| compound | system | functional | remark | result |
|---|---|---|---|---|
| fluorinated anatase TiO₂ (101) slab with 10.3 F atoms per square nanometre | ligand transfer F* + Si(CH3)4 → CH3* + SiF(CH3)3, which hands CH3 to a top Ti atom (originally bonded to 4 O and 2 F), in-plane supercell area: 1.16 nm2 | transition-state theory on HSE06-D3(BJ)//r²SCAN+rVV10 | r2SCAN+rVV10 missed its lab check on barriers | log10 of the rate constant of crossing the barrier in s⁻¹ (from the adsorbed state, 150 °C) -12.7; log10 of the rate constant of crossing the barrier in s⁻¹ (from the adsorbed state, 250 °C) -8.1; log10 of the rate constant of crossing the barrier in s⁻¹ (from the adsorbed state, 350 °C) -4.9 |
| hydroxylated rutile SnO2(110), with 4.7 terminal OH and 4.7 bridging OH per nm² | reaction O-H* + GaMe3 → O-GaMe2* + CH4 (first ligand exchange), 1.29 nm² cell | transition-state theory on rev-vdW-DF2//r²SCAN+rVV10 | r2SCAN+rVV10 missed its lab check on barriers; a higher saddle may lie on the way; sensitive to the slab's thickness | log10 of the rate constant of crossing the barrier in s⁻¹ (from the adsorbed state, 300 °C) 9.9; log10 of the rate constant of crossing the barrier in s⁻¹ (from the adsorbed state, 400 °C) 10.3 |
| (110) surface of CuCl | ligand transfer Cl* + Hacac → acac* + HCl, which hands acac to a top Cu atom (originally bonded to 3 Cl), in-plane supercell area: 1.60 nm2 | transition-state theory on r²SCAN+rVV10 | this method missed its lab check on barriers; a lower path may exist; the products lie above the transition state; the whole slab distorted, so it may not be the real surface | log10 of the rate constant of crossing the barrier in s⁻¹ (from the adsorbed state, 150 °C) -2.5; log10 of the rate constant of crossing the barrier in s⁻¹ (from the adsorbed state, 250 °C) 0.8; log10 of the rate constant of crossing the barrier in s⁻¹ (from the adsorbed state, 350 °C) 3.0 |
| otherwise hydrogen-terminated silicon (001)-(2×1) with one antimony atom just below the adsorption site | reaction SiHCl3(g) → SiHCl2* + Cl* (dissociative adsorption) at the two atoms of one dimer (bare Si and bare Si), 2.36 nm² simulation cell | transition-state theory on HSE06-D3(BJ)//r²SCAN+rVV10 | r2SCAN+rVV10 missed its lab check on barriers; a lower path may exist | log10 of the rate constant of crossing the barrier in s⁻¹ (from the adsorbed state, 800 °C) 10.7; log10 of the rate constant of crossing the barrier in s⁻¹ (from the adsorbed state, 1000 °C) 10.9 |
| otherwise clean Si(001)-2×1, strained by −3.0% in its plane | reaction SiH2Cl* → SiH2* + Cl* (decomposition of an adsorbed fragment; the group's Cl moves to a surface Si atom that is three or more bonds from its site, and its Si atom bonds to a surface Si atom that is two bonds from its site) at the two atoms of one dimer (Si-SiH2Cl and Si-Cl), 2.22 nm² cell | transition-state theory on HSE06-D3(BJ)//r²SCAN+rVV10 | r2SCAN+rVV10 missed its lab check on barriers; a state with two lone dangling bonds may have a lower, spin-polarized form | log10 of the rate constant of crossing the barrier in s⁻¹ (400 °C) 8.1; log10 of the rate constant of crossing the barrier in s⁻¹ (600 °C) 9.0; log10 of the rate constant of crossing the barrier in s⁻¹ (800 °C) 9.5; log10 of the rate constant of crossing the barrier in s⁻¹ (1000 °C) 9.8 |
| otherwise adsorbate-free GaN(10-10) surface | reaction C2H5* → H* + C2H4(g) (β-hydride elimination; the group's β H atom goes to a surface Ga atom that is two bonds from its site) at two bonded surface atoms (Ga-C2H5 and N-H), 1.32 nm² simulation cell | transition-state theory on r²SCAN+rVV10 | not checked against measurements; the products lie above the transition state | log10 of the rate constant of crossing the barrier in s⁻¹ (700 °C) 5.9; log10 of the rate constant of crossing the barrier in s⁻¹ (900 °C) 7.2; log10 of the rate constant of crossing the barrier in s⁻¹ (1100 °C) 8.0 |
| Ge(100)(2×1)-Cl, one Cl atop each dimer atom | etch step (*Ge)2GeCl2 → the surface without it + GeCl2(g) (GeCl2 leaving; once the site has reacted with 1 Cl2), in-plane supercell area: 1.28 nm2 | transition-state theory on r²SCAN+rVV10 | this method missed its lab check on barriers; a lower path may exist; includes the strain of a crowded layer; the products lie above the transition state | log10 of the rate constant of crossing the barrier in s⁻¹ (25 °C) 0.4; log10 of the rate constant of crossing the barrier in s⁻¹ (250 °C) 6.1; log10 of the rate constant of crossing the barrier in s⁻¹ (600 °C) 9.2 |
| m-ZrO₂(-111) surface hydroxylated with 4.5 bridge-bonded OH per nm² | reaction O-H* + O-HfCl3* → (O)2HfCl2* + HCl (later ligand exchange; following O-H* + HfCl4 → O-HfCl3* + HCl; the grafted Hf is bonded to two O and one OH of the surface), 1.33 nm² simulation cell | transition-state theory on ωB97M-V//r²SCAN+rVV10 | r2SCAN+rVV10 missed its lab check on barriers; the products lie above the transition state; the saddle may be that of another motion | log10 of the rate constant of crossing the barrier in s⁻¹ (100 °C) -8.1; log10 of the rate constant of crossing the barrier in s⁻¹ (200 °C) -3.5; log10 of the rate constant of crossing the barrier in s⁻¹ (300 °C) -0.5; log10 of the rate constant of crossing the barrier in s⁻¹ (400 °C) 1.6 |
| clean GaP(110) | reaction Bi (adatom) + P (top layer) → Bi (top layer) + P (adatom) (an adatom's exchange into the top layer), 1.25 nm² cell | transition-state theory on RPBE//r²SCAN+rVV10 | not checked against measurements; a lower path may exist | log10 of the rate constant of crossing the barrier in s⁻¹ (400 °C) -0.8; log10 of the rate constant of crossing the barrier in s⁻¹ (550 °C) 1.6; log10 of the rate constant of crossing the barrier in s⁻¹ (700 °C) 3.3 |
| otherwise H-covered Si(001)-2×1 | reaction CH3* + H* → CH4(g) (recombinative desorption) at neighbouring atoms of two dimers in one row (Si-CH3 and Ge-H), 2.36 nm² cell | transition-state theory on RPBE//r²SCAN+rVV10 | r2SCAN+rVV10 missed its lab check on barriers; a state with two lone dangling bonds may have a lower, spin-polarized form | log10 of the rate constant of crossing the barrier in s⁻¹ (400 °C) -5.6; log10 of the rate constant of crossing the barrier in s⁻¹ (600 °C) -1.3; log10 of the rate constant of crossing the barrier in s⁻¹ (800 °C) 1.5; log10 of the rate constant of crossing the barrier in s⁻¹ (1000 °C) 3.3 |
| W(110) + 8.0 F nm⁻² (terrace) | etch step *WO2F + *F → WO2F2(g) (the W is an adatom, and takes F from the terrace), in-plane supercell area: 1.13 nm2 | transition-state theory on r²SCAN+rVV10 | not checked against measurements; the products lie above the transition state; the saddle may be that of another motion | log10 of the rate constant of crossing the barrier in s⁻¹ (from the start of the path, 25 °C) 7.5; log10 of the rate constant of crossing the barrier in s⁻¹ (from the start of the path, 250 °C) 9.8; log10 of the rate constant of crossing the barrier in s⁻¹ (from the start of the path, 600 °C) 11.1 |
| OH-covered a-InGaZnO₄ with 6.9 OH nm⁻² | reaction O-H* + Si(OEt)4 → O-Si(OEt)3* + EtOH (first ligand exchange), 1.16 nm² simulation cell | transition-state theory on HSE06-D3(BJ)//r²SCAN+rVV10 | r2SCAN+rVV10 missed its lab check on barriers; a more strongly bound state lies off this path; one patch of a glass that a learned potential made | log10 of the rate constant of crossing the barrier in s⁻¹ (from the adsorbed state, 100 °C) 3.9; log10 of the rate constant of crossing the barrier in s⁻¹ (from the adsorbed state, 200 °C) 5.6; log10 of the rate constant of crossing the barrier in s⁻¹ (from the adsorbed state, 300 °C) 6.7; log10 of the rate constant of crossing the barrier in s⁻¹ (from the adsorbed state, 400 °C) 7.5 |